{"compound": "Mg6HgMnO8", "space_group": "#123", "method": "r2SCAN+U", "ρ [g cm⁻³]": 5.25, "signed distance to the hull of all other phases (positive above) [meV atom⁻¹]": 233}
{"compound": "rock-salt ScSe", "space_group": "Fm-3m", "method": "DFT-PBEsol", "ρ [g cm⁻³]": 5.24, "signed distance to the hull of all other phases (positive above) [meV atom⁻¹]": 38, "total density of states (TDOS) at EF [per eV per atom]": 0.59}